First-principles data

Mg9Zn2CdO12 [C2/m] by GGA-PBE => mean electron effective mass 0.33 m_e
YInSSe2 [R3m] by GLLB-SC => mean electron effective mass 0.64 m_e
In2SeS [P3m1], sheet, 2 layers by PBE+D3 => mean electron effective mass 0.18 m_e
InGaSeTe [R3m], sheet, 3 layers by GGA-PBEsol => mean electron effective mass 0.13 m_e
Hg3Sb2S2Cl8 [C2/m] by SCAN => mean electron effective mass 1.63 m_e
Rb4SrMgZn2F12 [I4/mmm] by revPBE+D3(BJ) => mean electron effective mass 0.57 m_e
HfSnGeSiO8 [C2] by GGA-PBE => mean electron effective mass 0.73 m_e
In3AlGa2Zn3O12 [Cm] by GGA-PBEsol => mean electron effective mass 0.21 m_e
NaTlGeF6 [F-43m] by GGA-PBEsol (remark: doubtful) => mean electron effective mass 1.77 m_e
PbGe2Si3C6 [P31m] by GGA-PBEsol => mean electron effective mass 0.40 m_e
AlInGa6P4As4 [P1] by GGA-PBEsol => mean electron effective mass 0.07 m_e
Hf2Zr2S5Se3 [Cm], two-dimensional crystal, layer number N = 1 by PBE+D3(BJ) => mean electron effective mass 0.37 m_e
Hf2Se3S [P-3m1] by LAK => mean electron effective mass 0.47 m_e
Al4GeO8 [C2/m] by GGA-PBEsol => mean electron effective mass 0.41 m_e
Sc3In3AlGaN8 [Cm] by GGA-PBE => mean electron effective mass 0.38 m_e
Mg3Zn2O5 [C2/m] by GGA-PBE => mean electron effective mass 0.28 m_e
LiY3S3TeSe [P-6] by GGA-PBEsol (remark: doubtful) => mean electron effective mass 0.57 m_e
HfTiN2BrCl [Pm] by PBE+D3(BJ) (remark: doubtful) => mean electron effective mass 0.50 m_e
SiS2 [P21/c] by r²SCAN+rVV10 => mean electron effective mass 0.56 m_e
MoWSeTe3 [Pmm2] by LDA+SOC => mean electron effective mass 0.57 m_e
Li8SeS3 [Pm-3m] by GGA-PBE => mean electron effective mass 0.40 m_e
Sc2InAlN4 [P3m1] by GGA-PBE => mean electron effective mass 0.26 m_e
Zr2SnGeO8 [I-42m] by DFT-LDA => mean electron effective mass 0.46 m_e
Na2GeS3 [Cmc21] by r²SCAN (remark: doubtful) => mean electron effective mass 1.05 m_e